DFT results

1. GaN, substitutional F on the N site next to substitutional Mn on the Ga site, charge -1, spin 5/2, about C1 symmetry, nucleus: Ga with 4 N at 1.92 to 1.95 Å, 3.24 Å from the atom with the most spin: DD-PBE0 on HSE06 geometries (remark: the isotropic part lacks core polarization) A<sub>iso</sub>(⁶⁹Ga) 10.9 MHz, axial hyperfine coupling constant b of ⁶⁹Ga (with A∥ = a + 2b) 0.71 MHz
2. monoclinic Ga<sub>2</sub>O<sub>3</sub>, substitutional Zn on the Ga site next to substitutional Zn on the Ga site, charge -1, spin 1/2, on the Ga site with 4 O at a mean 1.84 Å and the Ga site with 4 O at a mean 1.84 Å, about Cs symmetry, nucleus: Ga with 4 O at 1.83 to 1.86 Å, 3.28 Å from the atom with the most spin, mean of 2 alike: PBEsol on HSE06 geometries (remark: the isotropic part lacks core polarization) A<sub>iso</sub>(⁶⁹Ga) -17.1 MHz, axial hyperfine coupling constant b of ⁶⁹Ga (with A∥ = a + 2b) 0.62 MHz
3. GaAs, Ga on the As site next to substitutional N on the As site, charge -1, spin 1/2, about C1 symmetry, nucleus: Ga with 3 As at 2.44 to 2.48 Å and 1 Ga at 2.50 Å, 2.5 Å from the atom with the most spin: r2SCAN on HSE06 geometries (remark: the isotropic part lacks core polarization; in a test radical the isotropic part was over 25% off the all-electron value) A<sub>iso</sub>(⁶⁹Ga) 411 MHz, axial hyperfine coupling constant b of ⁶⁹Ga (with A∥ = a + 2b) 55.7 MHz